compound; symmetry; functional; remark; ΔH_f [eV per atom]; experiment
Zn2Cd2SSeTe2; Fmm2, orthorhombic; r2SCAN; -; -0.7; -
CdSnGeO4; Pmc2_1, orthorhombic; r2SCAN+rVV10; -; -1.5; -
CaYCuSe3; Cmcm, orthorhombic; r2SCAN; -; -1.7; -
W2N; P6_3/mmc, hexagonal; TM; -; -0.2; W2N (Fm-3m): formation enthalpy -71 kJ/mol (298 K)
YRh3Ga2; P6/mmm, hexagonal; PET-OMAD-S (machine-learned potential); -; -0.8; -
Ti3SSe3Te2; P3m1; rVV10; -; -1.0; -
LaCuZnGa2; I-4m2; HSE06; -; -0.5; -
Re3Ru5; P-6m2; PET-OMAD-S (machine-learned potential); -; 0.0; -
SrSnSSe; Pmm2; optB88-vdW; -; -1.5; -
In4As3Bi; Amm2, orthorhombic; PET-OMAD-S (machine-learned potential); -; -0.1; -
Sc3CoAl3Si2; P-62m, hexagonal; GAM; -; -0.6; -
Zr3ScV4Ge4; I4mm, tetragonal; LDA; doubtful: it includes the strain energy of another functional's geometry; -0.7; -